First-principles data

formula, symmetry, system, method, result
SrBr2, P42/mnm, on the lattice of CaBr2, DFT-HSE06, ⟨d_NN⟩ 2.899 Å; average distance from the Sr site to its 6 nearest neighbors 2.918 Å
L10 IrV, -, +3.6% shear strain between [110] and [001], DFT-r2SCAN, ⟨d_NN⟩ 2.609 Å; shortest Ir–neighbor distance in the first coordination shell 2.609 Å; maximum first-shell Ir–neighbour separation r_max 2.738 Å
LaOsSi3, I4mm, "-3% biaxial strain in the (001) plane, other dimensions held", DFT-r2SCAN, ⟨d_NN⟩ 2.490 Å; shortest Os–neighbor distance in the first coordination shell 2.350 Å; maximum first-shell Os–neighbour separation r_max 2.354 Å
NiCuIn4, P4/mmm, on the lattice of NiAgIn4, DFT-r2SCAN, ⟨d_NN⟩ 2.739 Å; average distance from the Cu site to its 8 nearest neighbors 2.803 Å
SrY₃Zn₂, #123, on the lattice of SrCa3Zn2, DFT-r2SCAN, ⟨d_NN⟩ 3.257 Å; average distance from the Y site to its first coordination shell 3.300 Å
Mo₃S₄Se₂, #8, on the lattice of Hf3S4Se2, r2SCAN+rVV10, ⟨d_NN⟩ 2.420 Å; average distance from the Mo site to its 6 nearest neighbors 2.550 Å
silica, #141, on the lattice of GeO2, DFT-r2SCAN, ⟨d_NN⟩ 1.807 Å; average distance from the Si site to its 6 nearest neighbors 1.876 Å
Al₂B₆Zn, #191, on the lattice of MgAl2B6, DFT-r2SCAN, ⟨d_NN⟩ 1.947 Å; average distance from the Zn site to its 12 nearest neighbors 2.408 Å
BaSnF6, R-3m, on the lattice of BaIrF6, DFT-r2SCAN, ⟨d_NN⟩ 2.068 Å; average distance from the Sn site to its 6 nearest neighbors 1.967 Å
HgAl2Se2, R-3m, on the lattice of HgGa2Se2, DFT-HSE06, ⟨d_NN⟩ 2.721 Å; average distance from the Al site to its 4 nearest neighbors 2.483 Å
LuS₂Tl, #166, on the lattice of LuTlSe2, DFT-PBEsol, ⟨d_NN⟩ 2.884 Å; average distance from the S site to its 3 nearest neighbors 2.737 Å
AlGaS₃, #9, "+1.5% uniaxial strain along [001], other dimensions held", DFT-r2SCAN, ⟨d_NN⟩ 2.235 Å; shortest S–neighbor distance in the first coordination shell 2.186 Å; maximum first-shell S–neighbour separation r_max 2.339 Å
Pd₅Pt, #187, on the lattice of PtAg5, DFT-r2SCAN, ⟨d_NN⟩ 2.850 Å; average distance from the Pd site to its 12 nearest neighbors 2.876 Å
double perovskite tricalcium tungstate, -, +0.75% shear strain between [100] and [010], DFT-r2SCAN, ⟨d_NN⟩ 2.037 Å; shortest Ca–neighbor distance in the first coordination shell 2.260 Å; maximum first-shell Ca–neighbour separation r_max 2.759 Å
GeNiZr, #62, on the lattice of TiNiGe, DFT-r2SCAN, ⟨d_NN⟩ 2.422 Å; average distance from the Zr site to its 11 nearest neighbors 2.765 Å
CaIr₂PSi, #107, on the lattice of CaCo2SiP, DFT-r2SCAN, ⟨d_NN⟩ 2.409 Å; average distance from the Ir site to its 4 nearest neighbors 2.311 Å
Ba4PBiO, I4mm, +2.25% shear strain between [100] and [001], DFT-HSE06, ⟨d_NN⟩ 2.894 Å; shortest Ba–neighbor distance in the first coordination shell 2.520 Å; maximum first-shell Ba–neighbour separation r_max 3.209 Å
CoGa₃Ni₂Zr₃, #189, on the lattice of Zr3CoNi2Al3, DFT-r2SCAN, ⟨d_NN⟩ 2.586 Å; average distance from the Ga site to its 12 nearest neighbors 2.830 Å
GaAlP2, P3m1, +1.2% shear strain between [1-100] and [0001], DFT-r2SCAN, ⟨d_NN⟩ 2.360 Å; shortest P–neighbor distance in the first coordination shell 2.357 Å; maximum first-shell P–neighbour separation r_max 2.377 Å
silver indium selenide, #166, "+1.5% biaxial strain in the (11-20) plane, other dimensions held", DFT-r2SCAN, ⟨d_NN⟩ 2.804 Å; shortest Se–neighbor distance in the first coordination shell 2.777 Å; maximum first-shell Se–neighbour separation r_max 2.919 Å
F₂Ga₂MoO₈W, #115, "+1.6% uniaxial strain along [100], other dimensions held", DFT-HSE06, ⟨d_NN⟩ 1.809 Å; shortest F–neighbor distance in the first coordination shell 1.935 Å; maximum first-shell F–neighbour separation r_max 2.104 Å
As₂B₃Sb, #119, +2.25% shear strain between [001] and [110], DFT-r2SCAN, ⟨d_NN⟩ 2.111 Å; shortest B–neighbor distance in the first coordination shell 2.088 Å; maximum first-shell B–neighbour separation r_max 2.235 Å
beta-Ge3N4, P63/m, +2.4% shear strain between [1-100] and [11-20], DFT-r2SCAN, ⟨d_NN⟩ 1.834 Å; shortest Ge–neighbor distance in the first coordination shell 1.830 Å; maximum first-shell Ge–neighbour separation r_max 1.849 Å
wurtzite boron phosphide, -, "-3.6% uniaxial strain along [0001], other dimensions held", DFT-r2SCAN, ⟨d_NN⟩ 1.926 Å; shortest B–neighbor distance in the first coordination shell 1.926 Å; maximum first-shell B–neighbour separation r_max 1.946 Å